Calculated properties

When Ba6Au3In in Amm2 is calculated with r2SCAN, the bulk modulus is 22 GPa.
We ran r2SCAN on VCoB3 in Cmcm and found that its bulk modulus is 307 GPa.